{"formula": "pristine W(110) compared with an amorphous Si3N4 surface carrying 4.3 NH2 and 4.3 NH groups per nm²", "case": "initial uptake of HfI4 after the inhibitor (dimethylamino)trimethylsilane (100 Pa; a layer with a one-molecule gap in each cell wherever it stays), precursor pressure of 10 Pa", "xc": "transition-state theory on r2SCAN+rVV10 (no better than guessing on published processes)", "remark": "this method missed its lab check on sticking probabilities; first steps on ideal surfaces, not a film's selectivity; one patch of a glass that a learned potential made; the slab has a lower form; this approach missed its lab check on selectivity; uptake on Si3N4 may be too high; uptake on W(110) may be too high", "log10 of the uptake rate on W(110) over that on Si3N4 (150 °C)": 0.0, "log10 of the uptake rate on W(110) over that on Si3N4 (250 °C)": 0.0, "log10 of the uptake rate on W(110) over that on Si3N4 (350 °C)": 0.0}